formula & system & method & bond length from Al to the ligand's phenolic O [Å] & bond length from Al to the ligand's ring N [Å] & shortest bond length from Al to water [Å] & longest bond length from Al to water [Å] \\
\hline
aqueous [Al(C9H6NO)(H2O)4]²⁺ & octahedral, singlet, ligand bound by 1 phenolic O and 1 ring N; ligand, in any protonation state: 8-hydroxyquinolinate & B3LYP-D4/C-PCM with no outer waters & 1.831 & 1.986 & 1.914 & 1.957 \\